Formula & Space group & Theory & Lowest zone-center optical phonon frequency (negative if imaginary) [cm-1] \\
\hline
Ti$_{2}$MoGe$_{2}$Si$_{4}$ & C222, no. 21 & PET-OMat-S (machine-learned potential) & 130.0 \\
TiRh$_{2}$Al$_{3}$ & P4/mmm, no. 123 & DFT (PBEsol) & 116.5 \\
Hf$_{6}$AuAs$_{2}$ & P$\bar{6}$2m, no. 189 & MACE-MPA-0 (machine-learned potential) & 50.37 \\
AgCuAl2Se4 & I-42m & PET-OMat-S (machine-learned potential) & 48.10 \\